DFT results

NaIn3P2Te2 in P-4m2 (-3% biaxial strain in the (001) plane) was studied in HISS, where its lowest optical phonon at the zone centre (negative if imaginary) equals 25.42 cm⁻¹. Within HISS, WMoSi2C4 in P3m1 (-1% uniaxial strain along [0001]) is found to have a volume of 11.2 Å³ per atom. Within HSE06 hybrid DFT, CsRbC2N2 in Pmm2 is found to have a volume of 29.6 Å³ per atom. CoPtHf4 in No. 123 was studied in r2SCAN meta-GGA, where its lowest optical phonon at the zone centre (negative if imaginary) equals 58.31 cm⁻¹. Within PET-MAD-S 1.6 (machine-learned potential), BaNiPF in P4/nmm (-1.6% biaxial strain in the (001) plane) is found to have a volume of 18.5 Å³ per atom. Within r2SCAN+SOC, WTaB in No. 63 is found to have a formation energy of -0.59 eV per atom. MoTa2Ti in No. 225 was studied in optB88-vdW, where its volume equals 17.0 Å³ per atom. Al5B2P2Sb5 in R3m was studied in PET-MAD-S 1.6 (machine-learned potential), where its bulk modulus equals 65 GPa. Within r2SCAN meta-GGA, Zn3HgS2Se2 in No. 6 is found to have a formation energy of -0.73 eV per atom. Within HSE06 hybrid DFT, ZnPt2Si2 in C2/m is found to have a formation energy of -0.63 eV per atom. Within RPA@PBEsol, PtCo3 in No. 221 (remark: doubtful: it includes the strain energy of another functional's geometry) is found to have a formation energy of -0.12 eV per atom. Within DFT (PBEsol), Sn2NaKBr6 in No. 146 is found to have an elastic constant C33 of 23.15 GPa, an elastic constant C44 of 7.76 GPa, a highest zone-centre vibration of the computed cell of 149.7 cm⁻¹, a Poisson's ratio (Hill average) of 0.399, a longitudinal speed of sound in a polycrystal of 2.521 km/s and a transverse speed of sound in a polycrystal of 1.032 km/s. MgNbVO2F8 in Cm was studied in MACE-MPA-0+D3(BJ) (machine-learned potential) (remark: doubtful: it relaxed to a cell whose proportions differ from the given one's by over 8%; without LO-TO splitting), where its highest zone-center phonon equals 1062 cm⁻¹. Within SevenNet-0+D3(BJ) (machine-learned potential), Au2CdSiSe2Te2 in C2 is found to have a bulk modulus of 42 GPa. Within HSE06 hybrid DFT, ZnAgAu2 in No. 123 (P = 6 GPa) is found to have a lowest optical phonon at the zone centre (negative if imaginary) of 73.43 cm⁻¹. Zr3B4 in Immm was studied in PET-OMAD-S (machine-learned potential), where its bulk modulus equals 183 GPa. Within LAK, InSbSSe2 in No. 156 is found to have an electron effective mass of 0.20 electron masses. SnAu2Sr in No. 166 was studied in HSE06 hybrid DFT, where its volume equals 25.9 Å³ per atom. Experimentally, SnPd2Cu (cabriite, Pmmm) has a density of 10.73 g/cm³ (X-ray density). SnPd2Cu in No. 123 was studied in DFT (PBEsol), where its density equals 10.88 g/cm³, its mean distance to the nearest neighbour equals 2.755 Å, its mean distance from Pd to its 12 nearest neighbours equals 2.774 Å and its mean distance from Cu to its 12 nearest neighbours equals 2.774 Å. Within r2SCAN meta-GGA, AgLaMg4 in No. 123 is found to have a volume of 23.6 Å³ per atom. Ni4Pt2CoFe in No. 21 was studied in r2SCAN meta-GGA, where its magnetic moment equals 1.14 μB per atom. Within DFT-LDA, InRh2NbTa in No. 63 (remark: doubtful: it includes the strain energy of another functional's geometry) is found to have an energy of mixing from Ta2Rh2In and Nb2Rh2In in the I4/mmm structure of 2.731 meV/atom. Within MACE-MPA-0 (machine-learned potential), FeMn2Ta3 in No. 123 is found to have a volume of 14.3 Å³ per atom. Within r2SCAN meta-GGA, In5GaP6 in P31m is found to have a hole mass (harmonic mean over directions) of 0.220 m_e. Within DFT (PBEsol), Sn3HfO8 in No. 6 (lattice parameters set to HfTi3O8 values) (remark: without LO-TO splitting) is found to have a highest zone-center phonon of 872 cm⁻¹. GaBP2 in No. 115 (uniaxial [001] strain of -1%) was studied in optPBE-vdW, where its volume equals 16.0 Å³ per atom. Within rVV10, LiSeS7 in No. 8 is found to have a volume of 21.9 Å³ per atom. Within HSE06 hybrid DFT, AgCuScNaCl6 in No. 146 is found to have a calculated band gap of 3.73 eV. SnCaS2 in No. 123 was studied in r2SCAN meta-GGA, where its lowest optical phonon at the zone centre (negative if imaginary) equals -73.10 cm⁻¹. Within r2SCAN meta-GGA, VTiC2 in No. 194 is found to have a calculated band gap of 0.00 eV. Within AM05, CuRuP in No. 216 (lattice parameters set to RuPdP values) is found to have a density of states within about 0.2 eV of the Fermi level of 0.534 states/eV per atom and a mean Fermi velocity of 5.813 10⁵ m/s. NbLiSe3 in No. 161 was studied in DFT-LDA (remark: doubtful: it includes the strain energy of another functional's geometry), where its formation energy equals -0.77 eV per atom.